Calculated properties

At the RPBE//r²SCAN+rVV10 level, the etch step (*O)2Si(OH)2 + H2O(g) + NH3(g) → (*O)Si(OH)3 + *OH + NH3(g) (H2O breaking the Si-O back bond, with NH3 as the proton's relay; once the site has reacted with 1 H2O) on SiO₂(101) surface in the α-cristobalite phase with a silanol number of 4.9 OH/nm² (single silanols) (1.63 nm² surface cell) (remark: not checked against measurements; a better way to the gas may need less) shows a desorption energy of the gas-phase product of 0.39 eV.